{"compound": "trigonal Ce2 N2 S1", "space_group": "No. 164", "system": "lattice fixed to that of Ce₂N₂Se", "method": "DFT (r2SCAN)", "lowest zone-center optical phonon frequency (negative if imaginary) [1/cm]": 107.5}
{"compound": "orthorhombic hafnium aluminum silicide Hf₂AlSi₂", "space_group": "No. 71", "system": "(010) biaxial strain, ε = -1.6%", "method": "HSE03", "average DOS within approximately ±0.2 eV of the Fermi level [states/eV per atom]": 0.349, "ΔE vs. the undeformed cell [meV atom⁻¹]": 7.290, "half-trace of the in-plane stress tensor (compression negative) [GPa]": -4.524}
{"compound": "InAl3N4", "space_group": "Pm", "method": "DD-RSH-CAM", "calculated direct band gap [eV]": 3.864}
{"compound": "rhombohedral Al1 Ge2 O6 Ta1", "space_group": "No. 166", "method": "AM05", "calculated direct band gap [eV]": 2.222}